Q: What does LAK + Boltzmann transport with a constant mean free path give for orthorhombic La3Rh4Ge4 (No. 71) (r2SCAN structure, axes a < b < c) (remark: the same calculation in r2SCAN missed its lab check; so anisotropic that a polycrystal's value can lie far from the mean)?
A: The apparent carrier density from the size of the mean Hall coefficient at 295 K is 3.38 ×10²² cm⁻³ and the Hall mobility at 295 K per nm of mean free path is 0.786 cm²/(V s).